Calculated properties

LiHg2BSe4 (space group I-4), -1.5% biaxial strain in the (001) plane by PBEsol => lowest optical phonon frequency at Γ (imaginary shown as negative) 27.83 cm-1
MnAu$_{2}$Ga (space group #225), +1.2% uniaxial strain along [110] by SCAN+rVV10 => D(E) averaged from about 0.2 eV below to about 0.2 eV above E$_{F}$ 0.356 states/eV per atom, mean Fermi velocity ⟨v$_{F}$⟩ 9.520 10⁵ m/s, spin polarization near E$_{F}$ -20.30 %, largest single-site spin moment (m$_{max}$) 4.123 Bohr magnetons